Calculated properties

[r2SCAN+rVV10] antipolar orthorhombic (Pbca) Hf0.5Zr0.5O2 with Sr on 6.25% of the cation sites and Ta on 12.5% of the cation sites, stress-free, one quasi-random Hf13Zr13Ta4Sr2O64 cell: effective coordination number of Sr = 6.8, average first-shell bond length of Sr = 2.391 Å, effective coordination number of O = 3.3, average first-shell bond length of O = 2.127 Å